Calculated properties

When AlAu in P2<sub>1</sub>/m is calculated with r2SCAN (remark: not checked against measurements), the electron-phonon coupling constant λ is 0.447, the transport electron-phonon coupling constant λ_tr (xx, along a) is 0.434, the transport electron-phonon coupling constant λ_tr (yy, along b) is 0.513, the transport electron-phonon coupling constant λ_tr (zz) is 0.484 and the logarithmic average phonon energy ω_log is 9.30 meV. When AlH<sub>2</sub>(CH<sub>3</sub>)* → AlH<sub>2</sub>* + CH<sub>3</sub>* on Al/Ni-terminated NiAl(110) is calculated with optB88-vdW//rev-vdW-DF2 (remark: the same calculation in rev-vdW-DF2 missed its lab check), the activation barrier from the adsorbed reactant is 0.85 eV and the energy of the transition state relative to the gas-phase reactant is -1.22 eV. When an O atom (bonded to 2 In and 1 Zn; 3.92 Å from the defect) at interstitial H (charge +1; as a hydroxyl; nearest metals Ga at 2.6 Å, In at 2.8 Å, Ga at 2.9 Å, Zn at 3.0 Å and Zn at 3.4 Å) in reduced-density amorphous InGaZnO<sub>4</sub> (ρ = 4.75 g cm⁻³) is calculated with LAK on r²SCAN geometries (remark: such values missed their lab check; a learned potential made the glass), the quadrupole coupling C_Q of ¹⁷O is 5.20 MHz. We ran transition-state theory on rev-vdW-DF2 on r²SCAN+rVV10 geometries on one Kr atom in reduced-density amorphous SiO<sub>2</sub> (remark: not checked against measurements; the glass is a bond-switching model; may hold only below about 10^5 Pa; uncertain by an order of magnitude or more; a real film may be far more permeable) and found that its log10 of the permeability in mol/(m s Pa) (dilute gas, 25 °C, median over 5 cells) is -18.2. We ran r2SCAN on a P atom occupying a Si lattice site (P<sub>Si</sub>) in β-silicon nitride (net charge -1, off-centre P in the optimised geometry, akin to an interstitial with an adjacent vacancy) and found that its on-site force constant of P (softest direction) is 19.4 eV/Å², its on-site force constant of P (intermediate direction) is 22.3 eV/Å² and its on-site force constant of P (stiffest direction) is 32.3 eV/Å². We ran ωB97X-D3(BJ) on gaseous Ti(iPr)(OMe)3⁺ (doublet, cation of: isopropyltrimethoxotitanium) and found that its Hirshfeld charge on the Ti atom is 0.69 e, its Hirshfeld charge on the isopropyl ligand is 0.44 e, its Hirshfeld charge on each methoxo ligand is -0.05 e, its Hirshfeld spin population on the Ti atom is 0.22, its Hirshfeld spin population on the isopropyl ligand is 0.79 and its Hirshfeld spin population on each methoxo ligand is 0. We ran r2SCAN on slip by 1/6[11-2] on (111) in Ge in Fd-3m (in the glide set, under 2% compressive biaxial strain in the plane) (remark: not checked against measurements) and found that its unstable stacking fault energy (relaxed only along the normal) is 1746 mJ/m², its fraction of the slip at the energy's maximum (relaxed only along the normal) is 0.5, its greatest restoring stress (relaxed only along the normal) is 24.65 GPa and its fault energy after the whole slip (relaxed only along the normal) is 59.9 mJ/m². When a substrate-free HfO<sub>2</sub> film 6 cation layers thick, cut parallel to the (001) plane of the monoclinic P21/c crystal (surface loading of 1 HCl for every 26 Å² of each face) is calculated with r²SCAN+rVV10 (remark: not checked against measurements), the surface energy (mean of both faces, relative to the crystal and free HCl at 0 K) is 0.66 J/m2, the energy relative to the bulk monoclinic (P21/c) phase and free HCl at 0 K is 179.6 meV per cation and the energy change from the bare film (per HCl taken up, negative if favorable) is -2.268 eV. We ran DD-PBE0 on HSE06 geometries on Cu on Zn's site next to F on O's site in wurtzite ZnO in P63mc (charge +1, spin 1/2, about Cs symmetry, nucleus: Zn with 4 O at 1.96 to 2.01 Å, 3.15 Å from the atom with the most spin, mean of 2 alike) (remark: the isotropic part lacks core polarization) and found that its isotropic ⁶⁷Zn hyperfine coupling a is 0.75 MHz and its axial ⁶⁷Zn hyperfine coupling b (A∥ = a + 2b) is 0.66 MHz. We ran RPBE ΔSCF on r²SCAN+rVV10 geometries on a C atom (bonded to H and 3 C; one of 3 alike) of gaseous triisobutylaluminium (Al(iBu)3) (molecule in isolation) (remark: its lab check passed, but lacked some of these elements) and found that its core-level C 1s binding energy (from the vacuum level, calibrated to one measured line) is 290.31 eV and its core-level C 1s binding-energy shift (relative to C bonded to 4 H in gaseous CH4) is -0.53 eV. When a lone Cs atom on free-standing defective graphene with a two-atom vacancy is calculated with RPBE on r²SCAN+rVV10 geometries (remark: the same calculation in r2SCAN+rVV10 missed its lab check), the binding energy (at its deepest site, against the free atom, positive if bound) is 1.95 eV, the energy relative to the free atom (at the transition state for passing through) is 6.38 eV, the energy relative to an adatom on the pristine sheet (at its deepest site) is -0.85 eV and the energy relative to an adatom on the pristine sheet (at the transition state for passing through) is 7.48 eV. We ran PBEsol + Boltzmann transport on L10 CdPd (remark: the same calculation in r2SCAN missed its lab check) and found that its phonon-limited resistivity at 673 K (along a) is 9.59 μΩ cm, its phonon-limited resistivity at 673 K (along c) is 4.84 μΩ cm and its phonon-limited resistivity at 673 K (averaged over directions) is 7.23 μΩ cm. We ran LAK + Boltzmann transport with a constant mean free path on Bi<sub>3</sub>Sr in Pm-3m (r2SCAN-optimized geometry) (remark: the same calculation in r2SCAN missed its lab check; without dispersion, so weakly bound layers or chains may lie too far apart) and found that its ordinary weak-field Hall coefficient at 295 K (negative if electron-like) is 1.27 ×10⁻¹⁰ m³/C. When the gas-phase reaction La(OEt)3 + NH3 → La(NH2)(OEt)2 + EtOH is calculated with transition-state theory on CCSD(T)//PBE0-D3(BJ) (remark: not checked against measurements; the saddle lies below the separated products; the reactants first form a complex; the barrier from the reactants' complex may be much higher), the log10 of the rate per molecule in s⁻¹ under 100 Pa of the co-reactant (200 °C) is -1.2, the log10 of the rate per molecule in s⁻¹ under 100 Pa of the co-reactant (300 °C) is 0.5 and the log10 of the rate per molecule in s⁻¹ under 100 Pa of the co-reactant (400 °C) is 1.7. When gaseous Fe(CO)4(CNMe) (name: tetracarbonyl(methyl isocyanide)iron) is calculated with ωB97M-V without VV10//ωB97X-D3(BJ), the dipole moment is 5.67 D. We ran HSE06 on r²SCAN+rVV10 geometries on Ti substituting for Al at the 180° domain wall on (10-10) in wurtzite AlN (zigzag-type IDB*, defect charge state +1, defect coverage of one per 93 Å² of wall, planar wall displacement) (remark: not checked against measurements) and found that its barrier for the same area of wall without the defect is 3.071 eV.